Compound & Space group & System & Functional & 50% quantile of the κL-weighted phonon frequency distribution [cm⁻¹] & 90% quantile of the κL-weighted phonon frequency distribution [cm⁻¹] \\
\hline
CdGeAsP & I212121 & at 600 K & r²SCAN & 32 & 86 \\
Mn2InCr3Se8 & R-3m & at 300 K & r²SCAN & 37 & 104 \\
Al2BiAs & I-42d & at 600 K & r²SCAN+rVV10 & 34 & 77 \\
Ba2 H1 Mn1 O9 V2 & P2_1/m & for T = 300 K & r²SCAN+U & 52 & 314 \\
high-temperature La2WO6 & - & for T = 300 K & r²SCAN & 36 & 119 \\
C6 Ca3 Fe1 Mg2 O18 & P-1 & for T = 300 K & r²SCAN+U & 75 & 180 \\
wurtzite GaSb & P63mc & at 600 K & r²SCAN+rVV10 & 42 & 91 \\
N2 Sr3 & R-3 & for T = 300 K & r²SCAN & 48 & 111 \\
Ag2P2O7 & C2/c & at 300 K & r²SCAN & 43 & 171 \\
orthorhombic YbAlO3 & - & for T = 300 K & r²SCAN & 71 & 304 \\
Cu2BeGeTe4 & I-4 & at 300 K & r²SCAN+rVV10 & 36 & 76 \\
Ag1 Cr1 S4 Sn1 & Imma & for T = 300 K & r²SCAN & 38 & 130 \\
Sr2YNbO6 & P21/c & at 300 K & r²SCAN & 60 & 204 \\
Ca1 Mn1 O6 Sr3 & R-3c & for T = 600 K & r²SCAN+U & 75 & 246 \\
InGa2As3 & Cc & at 300 K & r²SCAN+rVV10 & 41 & 109 \\
Ba1 Fe2 O8 P2 & P1 & for T = 600 K & r²SCAN+U & 69 & 429 \\
Li1 P1 & P2_1/c & for T = 300 K & r²SCAN & 68 & 151 \\
Al1 Te2 Y1 & Pm & for T = 300 K & r²SCAN+rVV10 & 58 & 114 \\
B2 VRu & Pm-3m & for T = 600 K & r²SCAN & 119 & 225 \\
Mg2 O3 V1 & P-3m1 & for T = 300 K & r²SCAN+U & 179 & 344 \\
CaSi2B2O8 & P-1 & at 300 K & r²SCAN & 118 & 434 \\
Ag1 Ba2 Bi1 & Fm-3m & for T = 300 K & r²SCAN+rVV10 & 37 & 74 \\
wadsleyite (Mg2SiO4) & - & for T = 300 K & r²SCAN & 114 & 256 \\
Co1 Cr1 O6 Sb1 & P4_2nm & for T = 300 K & r²SCAN+U & 98 & 246 \\